{"compound": "amorphous InGaZnO4 of low density (5.53 g/cm³)", "system": "Ga atom (bonded to 4 O at 1.81 to 1.89 Å), defect-free, quenched sample 6", "method": "r2SCAN", "remark": "such values missed their lab check; a learned potential made the glass", "⁷¹Ga quadrupolar coupling constant C_Q [MHz]": 13.2, "EFG asymmetry parameter η": 0.36}